Computed values

Formula & Symmetry & System & Method & Result \\
\hline
AlLaSrO$_{4}$ & I4mm & temperature: 300 & DFT (r2SCAN) & max. principal κ$_{L}$ (300 K, BTE, r2SCAN) 10.03 W/m-K; mean κ$_{lat}$ at room temperature with no phonon–isotope scattering (r2SCAN phonon BTE) 9.20 W/m-K; Γ$_{4ph}$/Γ$_{total}$ of heat-carrying phonons at room temperature (r2SCAN, BTE) 6 %; Λ at κ$_{cum}$/κ$_{L}$ = 0.5 (r2SCAN phonon BTE, 300 K) 51.5 nm \\
Ba$_{3}$TeO$_{6}$ & C2/c & temperature: 300 & DFT (r2SCAN) & max. principal κ$_{L}$ (300 K, BTE, r2SCAN) 0.66 W/m-K; mean κ$_{lat}$ at room temperature with no phonon–isotope scattering (r2SCAN phonon BTE) 0.60 W/m-K; Γ$_{4ph}$/Γ$_{total}$ of heat-carrying phonons at room temperature (r2SCAN, BTE) 26 %; Λ at κ$_{cum}$/κ$_{L}$ = 0.5 (r2SCAN phonon BTE, 300 K) 0.7 nm \\
chalcopyrite GaCuSe$_{2}$ & - & temperature: 300 & DFT (r2SCAN) & max. principal κ$_{L}$ (300 K, BTE, r2SCAN) 8.73 W/m-K; mean κ$_{lat}$ at room temperature with no phonon–isotope scattering (r2SCAN phonon BTE) 8.40 W/m-K; Γ$_{4ph}$/Γ$_{total}$ of heat-carrying phonons at room temperature (r2SCAN, BTE) 15 %; Λ at κ$_{cum}$/κ$_{L}$ = 0.5 (r2SCAN phonon BTE, 300 K) 290.7 nm \\
FePS & P2$_{1}$/c & temperature: 300 & DFT (r2SCAN) & max. principal κ$_{L}$ (300 K, BTE, r2SCAN) 36.54 W/m-K; mean κ$_{lat}$ at room temperature with no phonon–isotope scattering (r2SCAN phonon BTE) 33.52 W/m-K; Γ$_{4ph}$/Γ$_{total}$ of heat-carrying phonons at room temperature (r2SCAN, BTE) 7 %; Λ at κ$_{cum}$/κ$_{L}$ = 0.5 (r2SCAN phonon BTE, 300 K) 49.2 nm \\
BiNbO4 & P-1 & temperature: 300 & DFT (r2SCAN) & max. principal κ$_{L}$ (300 K, BTE, r2SCAN) 1.97 W/m-K; mean κ$_{lat}$ at room temperature with no phonon–isotope scattering (r2SCAN phonon BTE) 1.82 W/m-K; Γ$_{4ph}$/Γ$_{total}$ of heat-carrying phonons at room temperature (r2SCAN, BTE) 11 %; Λ at κ$_{cum}$/κ$_{L}$ = 0.5 (r2SCAN phonon BTE, 300 K) 11.3 nm \\
Y$_{3}$ONSe$_{2}$ & C2/m & - & DFT (r2SCAN) & max. principal κ$_{L}$ (300 K, BTE, r2SCAN) 6.57 W/m-K; Λ at κ$_{cum}$/κ$_{L}$ = 0.5 (r2SCAN phonon BTE, 300 K) 25.4 nm; mean κ$_{lat}$ at room temperature with no phonon–isotope scattering (r2SCAN phonon BTE) 4.72 W/m-K; Γ$_{4ph}$/Γ$_{total}$ of heat-carrying phonons at room temperature (r2SCAN, BTE) 11 % \\
PbIn2S4 & Pnma & temperature: 300 & r2SCAN+rVV10 & max. principal κ$_{L}$ (300 K, BTE, r2SCAN) 1.04 W/m-K; mean κ$_{lat}$ at room temperature with no phonon–isotope scattering (r2SCAN phonon BTE) 0.74 W/m-K; Γ$_{4ph}$/Γ$_{total}$ of heat-carrying phonons at room temperature (r2SCAN, BTE) 18 %; Λ at κ$_{cum}$/κ$_{L}$ = 0.5 (r2SCAN phonon BTE, 300 K) 2.7 nm \\
Sn$_{2}$ZrO$_{6}$ & Cmmm & temperature: 300, grain: 20 & DFT (r2SCAN) & max. principal κ$_{L}$ (300 K, BTE, r2SCAN) 33.24 W/m-K; mean κ$_{lat}$ at room temperature with no phonon–isotope scattering (r2SCAN phonon BTE) 25.71 W/m-K; Γ$_{4ph}$/Γ$_{total}$ of heat-carrying phonons at room temperature (r2SCAN, BTE) 5 %; Λ at κ$_{cum}$/κ$_{L}$ = 0.5 (r2SCAN phonon BTE, 300 K) 56.3 nm \\
Tl6UO12 & R-3 & temperature: 300 & DFT (r2SCAN) & max. principal κ$_{L}$ (300 K, BTE, r2SCAN) 2.81 W/m-K; mean κ$_{lat}$ at room temperature with no phonon–isotope scattering (r2SCAN phonon BTE) 2.42 W/m-K; mean relative phonon linewidth at room temperature (r2SCAN) 5.3 %; wave-like tunneling fraction of the lattice thermal conductivity at room temperature calculated with r2SCAN 28 %; Γ$_{4ph}$/Γ$_{total}$ of heat-carrying phonons at room temperature (r2SCAN, BTE) 10 %; Λ at κ$_{cum}$/κ$_{L}$ = 0.5 (r2SCAN phonon BTE, 300 K) 24.3 nm \\
MgY$_{2}$BaO$_{5}$ & Immm & - & DFT (r2SCAN) & max. principal κ$_{L}$ (300 K, BTE, r2SCAN) 4.70 W/m-K; Λ at κ$_{cum}$/κ$_{L}$ = 0.5 (r2SCAN phonon BTE, 300 K) 5.9 nm; mean κ$_{lat}$ at room temperature with no phonon–isotope scattering (r2SCAN phonon BTE) 3.91 W/m-K; Γ$_{4ph}$/Γ$_{total}$ of heat-carrying phonons at room temperature (r2SCAN, BTE) 11 % \\
TiZnN$_{2}$ & P$\bar{4}$m2 & temperature: 300 & DFT (r2SCAN) & max. principal κ$_{L}$ (300 K, BTE, r2SCAN) 44.32 W/m-K; minimum principal component of κ$_{ph}$(300 K) from the BTE at the r²SCAN level 29.38 W/m-K; κ$_{ph}$ anisotropy ratio (max/min, 300 K, r2SCAN-BTE) 1.51; mean κ$_{lat}$ at room temperature with no phonon–isotope scattering (r2SCAN phonon BTE) 41.69 W/m-K; mean relative spectral width of the phonon modes at room temperature from Boltzmann transport theory at the r²SCAN level 1.0 %; Λ at κ$_{cum}$/κ$_{L}$ = 0.5 (r2SCAN phonon BTE, 300 K) 151.9 nm \\
RuAs2O6 & P-31m & temperature: 300 & DFT (r2SCAN) & max. principal κ$_{L}$ (300 K, BTE, r2SCAN) 35.19 W/m-K; mean κ$_{lat}$ at room temperature with no phonon–isotope scattering (r2SCAN phonon BTE) 33.54 W/m-K; Γ$_{4ph}$/Γ$_{total}$ of heat-carrying phonons at room temperature (r2SCAN, BTE) 2 %; Λ at κ$_{cum}$/κ$_{L}$ = 0.5 (r2SCAN phonon BTE, 300 K) 98.3 nm \\